rVV10 predicts that a sheet of Bi3SbSeTe5 in Cm (1 layer) has a theoretical smallest direct gap of 1.109 eV.
r2SCAN gives wurtzite SiGe an E_f of 0.0 eV atom⁻¹.
optB86b-vdW gives orthorhombic TiVSi4 in #22 (remark: doubtful: it includes the strain energy of another functional's geometry) an E_f of -0.5 eV atom⁻¹.
optB86b-vdW predicts that a nanosheet of rhombohedral CdGeSe3 in #160 (1 layer) has a density of states within about 0.2 eV of the Fermi energy of 0.533 states/eV per atom.
PET-OMat-S (machine-learned potential) predicts that In2SbAs in P-4m2 has a highest Gamma-point phonon wavenumber of the calculated cell of 185.3 cm^-1 and an InAs–InSb mixing energy (F-43m endmembers as reference) of 16.17 meV per atom.
LDA predicts that monoclinic Pb2GeSi3C3Sn3 in #8 (remark: doubtful: the cell and its end members may not have kept one structure) has a GeSiCSn–PbSiCSn mixing energy (Cm endmembers as reference) of 50 meV per atom.
r2SCAN gives the (010) surface of MnP-type PdGe in #62 (5.3 Å film) a density of states within about 0.4 eV of the Fermi energy of 0.423 states/eV per atom.
PBE predicts that a germanium substitutional on aluminum (Ge_Al) (site 2 of 4) in monoclinic Al4HfZrC5 in #8 (1 in 12) has a density of states within about 0.4 eV of the Fermi energy of 0.095 states/eV per atom.